The band of the bend of CH bonded to two C and Hf (the 6th highest in wavenumber of 6 such; 6 modes per cell) at the reacting site after the step O-H* + HfCp2Cl2 → O-Hf(C5H5)2Cl* + HCl on α-cristobalite SiO2(101) with 4.9 single silanols per nm² (1.6 nm² cell) was studied in rev-vdW-DF2 (remark: such values missed their lab check in r2SCAN+rVV10; the product may have lower forms), where its harmonic wavenumber (intensity-weighted mean) equals 814 cm-1.